First-principles data

| formula | space group | theory | remark | energy of formation [eV per atom] |
|---|---|---|---|---|
| monoclinic TaNbCl₆Br₂ | C2 | OFR2 | doubtful: it includes the strain energy of another functional's geometry | -1.41 |